First-principles data

HSE06 (relaxed in HSE06) run on H at an interstitial site in amorphous In-Si oxide (In:Si = 14:1 at. ratio), avg. over sites (remark: a learned potential made the glass; not checked against measurements; some of its traps are shallow in r2SCAN, and may ionise in a larger cell) finished: energy of a hydroxyl with two nearby trapped electrons relative to the hydride in charge state -1 = -0.47 eV